{"formula": "LuPdSn", "sg": "P-62m", "xc": "anisotropic Eliashberg theory in r2SCAN", "Tc within anisotropic Migdal-Eliashberg theory at the r2SCAN level [K]": 0.3}
{"formula": "rhombohedral CaZrAs₂", "sg": "R3̄m", "xc": "anisotropic Eliashberg theory in r2SCAN", "Tc within anisotropic Migdal-Eliashberg theory at the r2SCAN level [K]": 0.0}